Simulation summary

Task: estimate the r²SCAN result for the (001) surface plane of Y₂Sc₂O (No. 123).
Answer: surface formation energy 1.2 J/m2

Q: What does HSE06+D3 give for chalcopyrite cadmium germanium phosphide (No. 122)?
A: The E_f is -0.1 eV/atom.
Experiment gives it a formation enthalpy of -97.2 kJ/mol, or -0.252 eV/atom.

Q: What does HSE06 give for HfZr₂N₄ (No. 62)?
A: The theoretical direct gap Eg^dir is 0.64 eV and the theoretical band gap with SOC is 0.64 eV.

Task: estimate the PBEsol result for CdGa₂SnAs₄ (No. 121).
Answer: weighted surface energy of the Wulff shape 0.607 J/m2, fractional area of the dominant set of symmetry-equivalent faces on the Wulff polyhedron 42 %, flatness of the equilibrium crystal shape 1.01, Wulff shape elongation 1, sphericity Ψ of the equilibrium particle shape 0.95 and ΔEf (5 nm particle) -0.061 eV/atom

Task: estimate the r²SCAN result for He at an interstitial site in NaCl-type thorium monosulfide (remark: in a cell of 16 atoms).
Answer: single-atom helium binding energy in the host -2.21 eV and effective volume of one added helium atom 6.5 Å^3

Q: What does r²SCAN give for Cu at an interstitial site in ScAl₃N₄ (No. 8)?
A: The effective volume of one added copper atom is 16.6 Å^3 and the M_tot(host cell + one Cu atom) − M_tot(host cell) is 1 μB.

Q: What does r2SCAN+rVV10 give for the (100) surface plane of La₄Bi₃Te (No. 139)?
A: The surface formation energy is 0.6 J/m2.

Q: What does r²SCAN give for hexagonal ErGaO₃?
A: The E_f is -3.1 eV/atom.

Q: What does r²SCAN give for Hf2ZrSi2 (Pmc21)?
A: The magnetization M is 0.0 μB/atom.

Task: estimate the r²SCAN result for Ba₃CoO₅ (No. 140).
Answer: crystal density 5.93 g/cc, energy relative to competing phases -12 meV per atom and atomisation energy per atom 5.19 eV/atom

Task: estimate the HSE06+D3 result for Cd₃BeS₄ (No. 121).
Answer: theoretical band-gap energy 2.8 eV

Q: What does r2SCAN+U, without spin-orbit coupling, averaged at 300 K, over all directions give for Co₇SnB₁₆O₃₂ (No. 5)?
A: The avg. mh* is 8.69 m₀.

Task: estimate the r²SCAN result for Sc₅GaS₄ (No. 87).
Answer: E_f -1.8 eV/atom

Task: estimate the r²SCAN result for the (100) surface plane of Fe₂AlO₄ spinel.
Answer: r2SCAN energy change on adsorption of H₂ without dissociation -0.17 eV

Q: What does r²SCAN give for Sc₄V₂₃Ge₂₄Sb (No. 5)?
A: The V/N is 15 A^3/atom.

Task: estimate the r²SCAN result for Hf₅Ir₃ (No. 178).
Answer: V/N 19 A^3/atom

Q: What does a search for surface states (r2SCAN) give for MgGa2GeN4 (Pmn21) (face: (1 0 0))?
A: The theoretical surface bandgap Eg is 2.38 eV.

Q: What does r²SCAN give for LaGdO₂ (No. 141)?
A: The largest atomic magnetic moment is 6.94 μB, the μ_0M_s is 0.00 T, the magnitude of the spin polarisation P at the Fermi energy is 0.00 % and the energetic preference for ferromagnetism over the lowest-lying alternative ordering is -29.9 meV per magnetic atom.

Q: What does r²SCAN give for the (210) surface of YPt2Zn9 (I41/amd)?
A: The surface formation energy is 1.1 J/m2.

Task: estimate the vdW-DF-cx result for Ca₃Bi₂Te₆ (No. 166).
Answer: E_f -1.0 eV/atom

Q: What does r2SCAN+U+rVV10 give for the (100) surface plane of Tl₂Mn₃F₈ (No. 12)?
A: The E_vac − E_CBM (semilocal DFT) is 1.70 eV and the depth of the valence band maximum below the vacuum level in semilocal DFT is 4.74 eV.

Q: What does r²SCAN give for BaSrNi2O6 (P-6m2) (no spin)?
A: The E_f is -1.9 eV/atom.

Q: What does r²SCAN give for the (331) surface plane of YAl₂₆P₂₇ (No. 216) (remark: may be polar)?
A: The surface formation energy is 1.3 J/m2.

Task: estimate the r²SCAN result for the (131) surface plane of NbIr₅ (No. 65).
Answer: workfunction 5.2 eV